Computed values

With r2SCAN, we obtain for Ru$_3$Ir [P6$_3$/mmc, #194] a density of 15.04 g/cm³, an energy above competing phases of 50 meV/atom, a cohesive energy of 6.51 eV/atom and a states at Fermi level of 0.81 per eV per atom.

Calculations on Cu2ZnMn3O8 [P4332] with r2SCAN+rVV10 yield a density of 5.75 g/cm³, an energy above competing phases of -5 meV/atom and a cohesive energy of 4.80 eV/atom.

Calculations on TaSiN$_3$ [C2/c, #15] with r2SCAN yield a density of 7.76 g/cm³, an energy above competing phases of 136 meV/atom and a cohesive energy of 6.54 eV/atom.

With r2SCAN, we obtain for LaMgNiN3 [I4mm] a density of 4.07 g/cm³, an energy above competing phases of 138 meV/atom, a cohesive energy of 4.75 eV/atom and a states at Fermi level of 0.29 per eV per atom.

Calculations on K$_3$Al$_2$Bi$_3$ [Cmcm, #63] (treated as non-magnetic) with r2SCAN yield a density of 4.77 g/cm³, a cohesive energy of 2.43 eV/atom and a states at Fermi level of 0.017 per eV per atom.

Calculations on BiRu2O5 [Pnma] with r2SCAN+rVV10 yield a density of 9.04 g/cm³, an energy above competing phases of 52 meV/atom, a cohesive energy of 4.95 eV/atom and a states at Fermi level of 0.52 per eV per atom.

With r2SCAN+rVV10, we obtain for LaHfSbO$_6$ [P2$_1$/c, #14] a density of 7.42 g/cm³, an energy above competing phases of -10 meV/atom and a cohesive energy of 6.48 eV/atom.

With r2SCAN, we obtain for Ca$_2$MgBe$_6$Al$_3$P$_9$ [P6$_3$, #173] a density of 2.42 g/cm³, an energy above competing phases of 74 meV/atom and a cohesive energy of 4.02 eV/atom.

With r2SCAN, we obtain for Ga$_2$Sn$_2$O$_5$ [P2$_1$/c, #14] a density of 6.15 g/cm³, an energy above competing phases of 43 meV/atom and a cohesive energy of 4.67 eV/atom.

Calculations on Cu5FeSc6O13 [P-6m2] with HSE06 yield a density of 4.52 g/cm³ and an energy above competing phases of 7 meV/atom.

Calculations on Co$_2$Ni$_6$Cu$_2$H$_5$ [R$\bar{3}$m, #166] with r2SCAN yield a density of 8.47 g/cm³, an energy above competing phases of 46 meV/atom, a cohesive energy of 3.76 eV/atom and a states at Fermi level of 0.50 per eV per atom.

Calculations on triclinic Sr2LaGaS5 [#2] with r2SCAN yield a density of 3.90 g/cm³, an energy above competing phases of 80 meV/atom and a cohesive energy of 4.77 eV/atom.

With r2SCAN+U, we obtain for Ca4MgFe8O17 [C2] a density of 4.28 g/cm³ and an energy above competing phases of 16 meV/atom.

Calculations on SbAs (antimony arsenide) [Pbam, #55] with r2SCAN+rVV10 yield a density of 5.95 g/cm³, an energy above competing phases of 28 meV/atom, a cohesive energy of 2.91 eV/atom and a states at Fermi level of 0.04 per eV per atom. Measurements on SbAs (allemontite, R-3m) find a density of 6 g/cm³.

With r2SCAN+U, we obtain for DyV$_8$O$_{12}$ [C2/c, #15] a density of 5.32 g/cm³ and an energy above competing phases of 68 meV/atom.

With r2SCAN, we obtain for Co$_2$TiS$_4$ [P$\bar{3}$m1, #164] a density of 3.76 g/cm³, an energy above competing phases of 119 meV/atom, a cohesive energy of 4.54 eV/atom and a states at Fermi level of 0.47 per eV per atom.

With r2SCAN+rVV10, we obtain for AlTe [P63/mmc] a density of 4.09 g/cm³ and a cohesive energy of 3.56 eV/atom.

Calculations on La$_4$Co$_2$Sn$_5$ [C2/m, #12] with r2SCAN yield a density of 7.13 g/cm³, an energy above competing phases of 52 meV/atom, a cohesive energy of 4.43 eV/atom and a states at Fermi level of 0.34 per eV per atom.

Calculations on ScZr4Ti3Fe16 [R3m] with r2SCAN yield a density of 7.01 g/cm³, an energy above competing phases of 2 meV/atom, a cohesive energy of 5.02 eV/atom and a states at Fermi level of 0.59 per eV per atom.

Calculations on Mn7C [P-1] with r2SCAN yield a density of 6.59 g/cm³, an energy above competing phases of 53 meV/atom, a cohesive energy of 3.77 eV/atom and a states at Fermi level of 0.50 per eV per atom.

Calculations on VNi$_3$P$_3$ [C2/m, #12] with r2SCAN+rVV10 yield a density of 6.17 g/cm³, an energy above competing phases of 118 meV/atom, a cohesive energy of 4.86 eV/atom and a states at Fermi level of 0.50 per eV per atom.

With r2SCAN+rVV10, we obtain for AuF$_4$ [P2$_1$/c, #14] a density of 6.94 g/cm³, an energy above competing phases of 55 meV/atom and a cohesive energy of 2.46 eV/atom.

With r2SCAN+rVV10, we obtain for Ba$_4$Au$_2$BiSb [P4/mmm, #123] a density of 7.56 g/cm³, an energy above competing phases of 19 meV/atom and a cohesive energy of 3.80 eV/atom.

Calculations on Nb$_2$HgZn$_2$Al$_2$Si$_2$ [Cmcm, #63] with r2SCAN yield a density of 7.04 g/cm³, an energy above competing phases of 88 meV/atom, a cohesive energy of 3.91 eV/atom and a states at Fermi level of 0.29 per eV per atom.

With r2SCAN+U, we obtain for Cr$_2$NbO$_6$ [P6$_3$/mcm, #193] a density of 5.37 g/cm³ and an energy above competing phases of 334 meV/atom.

With r2SCAN+rVV10, we obtain for GaReI$_6$ [P2$_1$/m, #11] a density of 4.95 g/cm³, an energy above competing phases of 36 meV/atom and a cohesive energy of 2.74 eV/atom.

Calculations on Ti$_2$Zn$_3$Sn [Cmcm, #63] with r2SCAN yield a density of 7.04 g/cm³, an energy above competing phases of 28 meV/atom, a cohesive energy of 3.11 eV/atom and a states at Fermi level of 0.46 per eV per atom.

Calculations on Ni(OH)F [R3m, #160] with r2SCAN+U+rVV10 yield a density of 4.08 g/cm³ and an energy above competing phases of 17 meV/atom.

Calculations on TiTa3N6 [Cmcm] with r2SCAN yield a density of 9.14 g/cm³, a cohesive energy of 6.91 eV/atom and a states at Fermi level of 0.157 per eV per atom.

Calculations on TiNbFe4Sn2 [P4/mmm] with r2SCAN yield a density of 8.51 g/cm³, an energy above competing phases of 58 meV/atom, a cohesive energy of 4.61 eV/atom and a states at Fermi level of 0.54 per eV per atom.

With r2SCAN+rVV10, we obtain for TeO3 [R-3c] a density of 6.42 g/cm³, an energy above competing phases of -74 meV/atom and a cohesive energy of 3.78 eV/atom. Measurements on it find a density of 5.08 g/cm³ (288 to 298 K).

With r2SCAN, we obtain for KTi(CN2)2 [R-3m] a density of 2.67 g/cm³, an energy above competing phases of 160 meV/atom and a cohesive energy of 5.52 eV/atom.